Simulation summary

InGa3Sb4 (P-43m)
functional: DFT-PBEsol
bulk modulus K: 49 GPa

Bi2Sb4Se6Te3 (C2/m)
functional: PET-MAD-S 1.6+D3(BJ) (machine-learned potential)
bulk modulus K: 36 GPa

Ga3Al3P2As4 (P3m1)
functional: GFN1-xTB (tight binding)
bulk modulus K: 63 GPa

LiMgPdHg (F-43m)
functional: DFT-PBE
bulk modulus K: 72 GPa

diamond cubic Si (Fd-3m)
functional: rSCAN
bulk modulus K: 97 GPa
measured: bulk modulus = 99 GPa (experimental reference value)

Ge3Sn2SiN8 (Pm)
functional: DFT-PBEsol
bulk modulus K: 118 GPa

Y4Sb2S3 (P-6m2)
functional: DFT-r2SCAN
remark: doubtful: differences from other cells or methods may come from unequal k-meshes, smearings or other settings
bulk modulus K: 65 GPa

cubic strontium tin oxide
functional: PET-OMat-S (machine-learned potential)
bulk modulus K: 142 GPa

Fe3Ag (Pm-3m)
functional: EAM (force field)
bulk modulus K: 112 GPa

AgBP2S6 (C2)
functional: rVV10
bulk modulus K: 25 GPa

CdSnPAs (R3m)
functional: PET-OMat-S (machine-learned potential)
bulk modulus K: 46 GPa

SnGe2CSi8 (P1)
functional: PET-OMAD-S (machine-learned potential)
bulk modulus K: 88 GPa

Al2InGaP4 (Pm)
functional: DFT-r2SCAN
bulk modulus K: 83 GPa

TiTa2Nb2N5 (C2/m)
functional: MACE-MPA-0 (machine-learned potential)
bulk modulus K: 279 GPa

Be5Hf (P6/mmm)
functional: DFT-r2SCAN
bulk modulus K: 134 GPa

Mn3Fe (Pm-3m)
functional: MEAM (force field)
bulk modulus K: 145 GPa